PBEsol ΔSCF on r2SCAN+rVV10 geometries gives a C atom (in C6H17N2OZr; bonded to 2 H, N and C; one of 2 alike) of the adsorbed product of the step O-Zr(NEtMe)3* + H2O → O-Zr(NEtMe)2(OH)* + HNEtMe (earlier: Zr(NEtMe)4 binds at O-H and loses NEtMe as HNEtMe) on SiO2(101) (α-cristobalite, single SiOH: 4.9 nm⁻²) (areal coverage of 0.61 per square nanometer) (remark: not checked against measurements; the product may have lower forms) a core-level C 1s binding-energy shift (relative to C bonded to 2 H, N and C in gaseous Zr(NEtMe)4) of -0.17 eV.